U2AsON [P3m1] by r2SCAN → total magnetic moment per atom 0.80 μB per atom
Sc4ZrRh [P4/mmm] by r2SCAN → total magnetic moment per atom 0.00 μB per atom
LiNpCl5 [C2/c] by r2SCAN+rVV10 → total magnetic moment per atom 0.43 μB per atom
Na2AgZrF8 [Cmmm] by r2SCAN → total magnetic moment per atom 0.00 μB per atom